DFT results

With GGA-PBEsol, we obtain for Ga2YN3 (space group Cm) an a of 12.23 Å, a lattice parameter b of 3.389 Å, a lattice constant c of 7.991 Å, a ρ of 5.598 g/cm^3, a mean nearest-neighbour (NN) spacing of 1.988 Å and a cell angle beta (conventional cell) of 104.4 degrees.
With MACE-MPA-0 (machine-learned potential), we obtain for In3AlSbP3 (space group R3m) a V/N of 27.1 A^3/atom.
With SCAN, we obtain for RuCoSi4 (space group R-3m) (at 6 GPa) (remark: doubtful: the cell may not be fully relaxed) a density of electronic states g(E) within roughly 0.2 eV on either side of the Fermi level of 0.275 states/eV per atom.
Calculations on WSbBi (space group Pmn2_1) with PW91 yield a V/N of 25.7 A^3/atom.
Calculations on mercury titanate (space group R-3c) (+1% strain applied along the [1-100] axis) with PET-MAD-S 1.6 (machine-learned potential) yield an E_strain of 0.820 meV per atom and an axial stress under uniaxial loading (tensile positive) of 2.304 GPa.
Calculations on Tl (space group P63/mmc) (+1% biaxial strain in the (0001) plane) with r²SCAN (remark: doubtful) yield an E_strain of 0.719 meV per atom.
With GGA-PBE, we obtain for a sheet of Bi3P4 a density of electronic states g(E) within roughly 0.2 eV on either side of the Fermi level of 0.579 states/eV per atom.
Calculations on AgPdNi2Si4 (space group Pm) with GGA-PBEsol yield a V/N of 13.7 A^3/atom.
With r²SCAN, we obtain for Zr5C2N3 (space group C2/m) (+1.5% strain applied along the [100] axis) a density of electronic states g(E) within roughly 0.2 eV on either side of the Fermi level of 0.270 states/eV per atom, an E_strain of 3.535 meV per atom and an axial stress under uniaxial loading (tensile positive) of 6.134 GPa.
With r²SCAN, we obtain for Sr2MgGe2O7 (space group P-421m) (+0.5% uniaxial strain along [001]) a mean ε_trans of -0.125 %.
Calculations on AgScS2 (space group R3m) with GGA-PBEsol yield an E_f of -1.27 eV atom⁻¹.
With DFT-LDA, we obtain for Ti3HfSi3Ge (space group Pm) an E_f of -0.82 eV atom⁻¹.